Computed values

PBE0 gives AlBNAs (P-6m2) a theoretical minimum direct band gap of 1.625 eV. GW (G0W0 from PBE) predicts that tetragonal ordered Hf0.5Zr0.5NF (P-4m2) has a theoretical band-gap energy of 4.75 eV. DFT (LDA) predicts that tetragonal Al2NiRu (P4/mmm) has a mean atomic volume of 12.2 A^3/atom. PBE+D3(BJ) predicts that monoclinic ordered MoS0.75Se0.75Te0.5 (Pm) (-3% (001) biaxial strain, out-of-plane dimension fixed) has a mean nearest-neighbour (NN) spacing of 2.466 Å, a smallest first-neighbour distance of tellurium of 2.689 Å and a longest Te–X distance (X = first-shell neighbor) of 2.699 Å. PET-OMat-S (machine-learned potential) gives trigonal Al3CoRh4 (P3m1) a C44 of 74.70 GPa. vdW-DF-cx predicts that orthorhombic HgVLu (Fmm2) (remark: doubtful: it includes the strain energy of another functional's geometry) has an E_form of -0.11 eV atom⁻¹. DFT-PBE gives trigonal NiCoFe (P3m1) (+1% biaxial strain parallel to (0001)) an a of 2.524 Å, a c-axis length of 6.153 Å, a ρ of 8.486 g/cm3, a mean nearest-neighbour (NN) spacing of 2.506 Å, a smallest first-neighbour distance of nickel of 2.503 Å and a longest Ni–X distance (X = first-shell neighbor) of 2.524 Å. Experimentally, unstrained AuSn (B8_1, P63/mmc) has a band gap of 0 eV (a metal, no gap). DFT-PBEsol predicts that hexagonal AuSn (P6_3mc) (keeping the SnGe lattice) has a theoretical band-gap energy of 0.00 eV. HSE06@PBE gives tetragonal strontium aluminum niobate (P4/mmm) a theoretical minimum direct band gap of 3.084 eV. LDA (VWN) gives tetragonal Hf2BiNaO6 (P4/mmm) a theoretical band-gap energy of 1.93 eV. DFT-PBE gives ScGaO3 (R32) an E_form of -2.61 eV atom⁻¹. SevenNet-0 (machine-learned potential) predicts that rhombohedral AlScGaInO6 (R3) has an E_form of -2.46 eV atom⁻¹.